| compound | space group | method | remark | formation energy [eV/atom] |
|---|---|---|---|---|
| Co6Li2CdSi3 | Cmmm | hybrid DFT (HSE06) | doubtful: it includes the strain energy of another functional's geometry | 0.01 |
| Cd<sub>3</sub>Pb<sub>2</sub>SSe<sub>3</sub>Te | Cm | DFT-PBEsol | - | -0.41 |